First-principles data

Q: What does r2SCAN give for the (10-10) facet of Fe2Si (No. 189) (Fe-terminated, with Si, Fe and Fe2Si beneath)?
A: The E_surf is 2.2 J/m².

Q: What does r2SCAN give for the (100) facet of CaIr2O9Sr3 (No. 14) (terminated by a half-occupied layer of Ca, with O and Sr beneath)?
A: The E_surf is 1.3 J/m².

Task: estimate the r2SCAN result for the (10-11) surface of InAlO3 (P63/mmc) (ending in half a plane of In over 2 O).
Answer: E_surf 1.5 J/m²

Task: estimate the r2SCAN result for the (10-11) facet of Co2Ni7 (No. 162) (terminated by a half-occupied layer of Ni, with CoNi2 beneath).
Answer: E_surf 2.6 J/m²

Task: estimate the r2SCAN+rVV10 result for the (110) surface of Y2ZnSe4 (Fd-3m) (ending in half a plane of YSe2 over YZnSe2).
Answer: E_surf 0.9 J/m²

Task: estimate the r2SCAN result for the (110) surface of ErVO4 (I41/amd) (ending in 2 O over ErV).
Answer: E_surf 1.0 J/m²

Q: What does r2SCAN give for the (101) facet of La6O2Sn3 (No. 139) (La-terminated, with O beneath)?
A: The E_surf is 0.8 J/m².

Q: What does r2SCAN give for the (10-14) facet of CaLa2O6Zr (No. 148) (terminated by 2 O, with LaO beneath)?
A: The E_surf is 1.0 J/m².

Task: estimate the r2SCAN result for the (101) facet of CoGa5Sm (No. 123) (terminated by a half-occupied layer of Sm, with Ga beneath).
Answer: E_surf 1.4 J/m²

Q: What does r2SCAN give for the (110) facet of L21 Co2GaNb (Co2GaNb-terminated, with Co2GaNb beneath)?
A: The E_surf is 2.5 J/m².

Task: estimate the r2SCAN result for the (001) facet of HO2Y (No. 11) (O-terminated, with H beneath).
Answer: E_surf 0.4 J/m²

Task: estimate the r2SCAN result for the (001) surface of BaRh2Si9 (C2/c) (ending in Si over 2 Si).
Answer: E_surf 1.2 J/m²

Q: What does r2SCAN give for the (10-11) facet of F3Nb2O3 (No. 166) (terminated by a half-occupied layer of OF2, with Nb beneath)?
A: The E_surf is 1.0 J/m².

Task: estimate the r2SCAN result for the (11-2) facet of BaMg2O7Si2 (No. 15) (Ba-terminated, with BaO and 4 O beneath).
Answer: E_surf 1.0 J/m²

Task: estimate the r2SCAN result for the (010) facet of InAsO4·H2O (No. 2) (O-terminated, with H beneath).
Answer: E_surf 0.5 J/m²

Task: estimate the r2SCAN result for the (001) facet of AuCaCuSi2 (No. 119) (terminated by a half-occupied layer of Ca, with Si beneath).
Answer: E_surf 1.6 J/m²